Simulation summary

Crystal	Symmetry	Theory	Elastic modulus c$_{11}$ [GPa]	Elastic modulus c$_{12}$ [GPa]	Elastic modulus c$_{13}$ [GPa]	Elastic modulus c$_{22}$ [GPa]	Elastic modulus c$_{23}$ [GPa]	Elastic modulus c$_{33}$ [GPa]
Mn2CoSb	Imm2	DFT-r2SCAN	158	71.4	68.2	151	41.6	90.4